Computed values

- CoSi2 (Fm-3m), fluorite-type structure, under a constant hydrostatic pressure of 8 GPa, in tension along [100], other stresses relaxed, stress and strain counted from the hydrostatic state: DFT-r2SCAN (remark: run without spin, though a magnetic state lies lower at the highest stress) spacing of the Si-Si neighbours stretched most by the load at 0% strain in tension 2.624 Å, spacing of the Si-Si neighbours stretched most by the load at 1% strain in tension 2.650 Å, spacing of the Si-Si neighbours stretched most by the load at 2.5% strain in tension 2.689 Å, spacing of the Si-Si neighbours stretched most by the load at 5% strain in tension 2.755 Å, spacing of the Si-Si neighbours stretched most by the load at 7.5% strain in tension 2.820 Å, spacing of the Si-Si neighbours stretched most by the load at 10% strain in tension 2.886 Å
- β-Si3N4(0001) with Si-H and NH surface densities of 6.0 and 6.0 nm⁻², reaction Si-H* + aniline → Si-NHPh* + H2, 10 Pa gas pressure, 1.50 nm² cell: transition-state theory on rev-vdW-DF2//r2SCAN+rVV10 (remark: this method missed its lab check on sticking probabilities) k_B T² d ln k/dT for the reaction from the adsorbed state at 250 °C 2.14 eV, log10(k/s⁻¹) from the adsorbed state at 250 °C -8.5, log10(k_rev/s⁻¹) at 250 °C -11.9, log10 of the fraction of impinging molecules that react at 250 °C -20.7
- amorphous GaZnO_x (Ga/Zn = 5/1), O atom (bonded to 3 Ga; 2.86 Å from the defect) at interstitial H (charge -1; as a hydroxyl; nearest metals Ga at 2.3 Å, Zn at 2.8 Å, Ga at 3.0 Å, Ga at 3.1 Å and Ga at 3.1 Å): LAK on r2SCAN geometries (remark: such values missed their lab check; a learned potential made the glass; metals trap two of the electrons, and in HSE06 such forms are almost never as stable as charge +1) ¹⁷O quadrupole coupling constant (C_Q) -4.87 MHz
- α-cristobalite SiO2(101) with single silanols (one OH per surface Si) at 4.9 per nm², reaction O-H* + Mo(NtBu)2(NMe2)2 → O-Mo(NtBu)2(NMe2)* + HNMe2 (first ligand exchange), surface supercell of 1.63 nm²: r2SCAN+rVV10 ZPE(adsorbed state before reaction) − ZPE(separated reactants) 0.02 eV, change in the reaction energy on including ZPE, for separated reactants going to separated products 0.00 eV